Calculated properties

Si(OMe)4 adsorbed on α-cristobalite SiO2(101) with 4.9 single silanols per nm², coverage 0.61 per nm², intact | ωB97M-V//r2SCAN+rVV10 (remark: the same calculation in r2SCAN+rVV10 missed its lab check) | adsorption energy, negative when adsorption is favourable: -1.03 eV
MoF₃ adsorbed on the Mo(111) surface | RPBE//rev-vdW-DF2 (remark: the same calculation in rev-vdW-DF2 missed its lab check) | surface binding energy of the adsorbate, Eb (negative if bound): -4.93 eV | E_form (ref. Mo(s), HF(g), H₂(g)): -3.98 eV
CH₂NH adsorbate on Al₃Ti(110), Al-terminated | optB88-vdW//rev-vdW-DF2 (remark: the same calculation in rev-vdW-DF2 missed its lab check) | surface binding energy of the adsorbate, Eb (negative if bound): -1.64 eV | formation energy taking CH₄(g), NH₃(g) and H₂(g) as reference states: 0.71 eV
CO adsorbed on bare monoclinic ZrO2(-111), coverage 0.75 per nm², intact | r2SCAN+rVV10 | adsorption energy, negative when adsorption is favourable: -0.56 eV
Ru(dmpd)2 adsorbed on Ru(0001) precovered with 3.8 NH per nm², 1.59 nm² cell, dmpd: 2,4-dimethylpentadienyl | r2SCAN+rVV10//rev-vdW-DF2 (remark: the same calculation in rev-vdW-DF2 missed its lab check on clean surfaces) | surface binding energy of the adsorbate, Eb (negative if bound): -0.78 eV | shift in adsorption energy vs. the clean surface (positive if weaker): 0.75 eV
HfCl₄/H/Si₀.₅Ge₀.₅(100)-(2×1) with 1 ML H, i.e. one H per surface dimer atom, associative (non-dissociative) adsorption at 0.82 nm⁻² | HSE06-D3//r2SCAN+rVV10 (remark: not checked against measurements; one random arrangement of the alloy) | adsorption energy, negative when adsorption is favourable: -0.75 eV
O/m-HfO₂(001) (bare surface), coverage of 0.95 nm⁻² | RPBE-D3//r2SCAN+rVV10 (remark: not checked against measurements; the surface is metastable, as it has a lower form) | adsorption energy, negative when adsorption is favourable: -2.74 eV | adsorption energy referenced to half a gas-phase O₂ molecule: 0.15 eV
CoCp(CO)2 adsorbed on β-Si3N4(0001) with 6.0 F and 6.0 NH per nm², coverage 0.67 per nm², intact | rev-vdW-DF2//r2SCAN+rVV10 (remark: not checked against measurements) | adsorption energy, negative when adsorption is favourable: -0.52 eV
InMe3 adsorbed on Si(100)-(2×1), with one H on each dimer atom, coverage 0.85 per nm², intact | RPBE-D3//r2SCAN+rVV10 (remark: not checked against measurements; at best metastable, as a reacted form is lower in r2SCAN+rVV10) | adsorption energy, negative when adsorption is favourable: -0.41 eV
Zr(NEtMe)4 adsorbed on amorphous Al2O3 with 7.2 F per nm², associative (non-dissociative) adsorption at 0.45 nm⁻² | RPBE-D3//r2SCAN+rVV10 (remark: not checked against measurements; one small patch, and a learned potential made the glass; the surface is metastable, as it has a lower form) | adsorption energy, negative when adsorption is favourable: -2.20 eV
NbF5 adsorbed on Si-terminated NbSi2(10-12) | r2SCAN+rVV10//rev-vdW-DF2 (remark: the same calculation in rev-vdW-DF2 missed its lab check) | surface binding energy of the adsorbate, Eb (negative if bound): -1.01 eV | E_form (ref. Nb(s), HF(g), H₂(g)): -6.00 eV
AlMe2Cl adsorbed on diamond(111), with one H on each top C atom, associative (non-dissociative) adsorption at 1.14 nm⁻² | ωB97M-V//r2SCAN+rVV10 (remark: not checked against measurements; counts from the monomer, though the vapour can be largely dimers) | adsorption energy, negative when adsorption is favourable: -0.53 eV
AlHI₂ on the Al/Ni-terminated (110) surface of NiAl | rev-vdW-DF2 (remark: this method missed its lab check) | surface binding energy of the adsorbate, Eb (negative if bound): -2.18 eV | E_form (ref. Al(s), HI(g), H₂(g)): -3.61 eV
3-hexyne adsorbed on hydroxylated anatase TiO2(001), with 4.7 terminal OH per nm², coverage 0.78 per nm², intact | RPBE-D3//r2SCAN+rVV10 (remark: not checked against measurements; the real surface's reconstruction is left out) | adsorption energy, negative when adsorption is favourable: -0.78 eV
SiF₄ on H-terminated 4H-SiC(0001), all top-layer Si dangling bonds capped by H, associative (non-dissociative) adsorption at 1.02 nm⁻² | ωB97M-V//r2SCAN+rVV10 (remark: not checked against measurements) | adsorption energy, negative when adsorption is favourable: -0.20 eV
Cr(CO)6 adsorbed on a free monolayer of MoS2, coverage 0.72 per nm², intact | HSE06-D3//r2SCAN+rVV10 (remark: not checked against measurements) | adsorption energy, negative when adsorption is favourable: -0.54 eV